Simulation summary

h-BN (P63/mmc), Mg on B's site next to Si on B's site, at the measured lattice, charge +1, spin 1/2, about C1 symmetry, nucleus: N with 1 B at 1.39 Å, 1 Si at 1.63 Å and 1 Mg at 1.97 Å, 2.6 Å from the atom with the most spin; r2SCAN on HSE06 geometries (remark: in a test radical the isotropic part was over 25% off the all-electron value); a_iso(¹⁴N): 26.5 MHz; ¹⁴N dipolar HFCC A_dip (A∥ = A_iso + 2A_dip): 6.36 MHz